Computed values

Task: estimate the optB88-vdW//rev-vdW-DF2 result for chlorine-assisted abstraction BH₃* + Cl* → BH₂* + HCl* on Mo(110) precovered with 5.3 Cl per nm² (surface cell area 1.12 nm²) (remark: the same calculation in rev-vdW-DF2 missed its lab check on clean surfaces' barriers; the layer rearranges into a higher form than its reference, and a lower one may exist).
Answer: activation barrier with respect to the separately adsorbed reactants 2.11 eV